Simulation summary

monoclinic HfO2 (space group P21/c), Mg on Hf's site next to a vacancy of O, charge -1, spin 1/2, on the O site with 3 Hf at a mean 2.08 Å, about C1 symmetry, nucleus: Hf with 7 O at 2.05 to 2.25 Å, 3.38 Å from the atom with the most spin / PBEsol on HSE06 geometries (remark: hardly checked against measurements for such a metal; the orbital term is left out, and may be large; the isotropic part lacks core polarization) / isotropic hyperfine coupling constant of ¹⁷⁷Hf 21.7 MHz / dipolar ¹⁷⁷Hf hyperfine coupling constant T (A∥ = a_iso + 2T) 0.46 MHz
ordered Hf0.5Zr0.5O2 (space group Pc), La at the Zr position, polar orthorhombic phase, Hf and Zr in alternate (001) planes, charge 0, spin 1/2, about C1 symmetry, nucleus: Hf with 7 O at 2.02 to 2.27 Å, 4.02 Å from the atom with the most spin / HSE06 (remark: a lower, rearranged state exists; the isotropic part lacks core polarization) / isotropic hyperfine coupling constant of ¹⁷⁷Hf 16.1 MHz / dipolar ¹⁷⁷Hf hyperfine coupling constant T (A∥ = a_iso + 2T) 4.93 MHz